| crystal | space group | case | functional | remark | result |
|---|---|---|---|---|---|
| Sr5CaPb2O8 | I-42m | (100) surface | DFT-r2SCAN | - | surface energy 0.51 J m-2 |
| Nd2Cd6Se9 | P-31m | - | DFT-r2SCAN | 4f levels left out | calculated E_g 1.57 eV |
| Cu3Mg2SbO6 | P63/mcm | temperature: 300, grain: 50 | Boltzmann equation in PET-MAD, on a structure that the potential relaxed and DFT didn't | - | average κ_L at room temperature (MLIP, BTE) 17.81 W/m·K; mean phonon thermal conductivity κ_ph at room temperature for isotopically pure material (Boltzmann transport, machine-learned force field) 18.53 W/m·K; mean relative phonon linewidth at room temperature (BTE, machine-learning potential) 1.04 %; off-diagonal fraction κ_OD/κ_L at room temperature (phonon Boltzmann transport, MLFF) 2.11 %; τ_4ph⁻¹/τ_tot⁻¹ for heat-carrying phonons at room temperature (machine-learned potential, Boltzmann equation) 6.9 %; phonon mean free path at 50% cumulative lattice thermal conductivity at room temperature (BTE, machine-learning potential) 70.6 nm |
| Tl8Cd3Zn9Te16 | P2 | - | DFT-r2SCAN | - | B_0 24 GPa |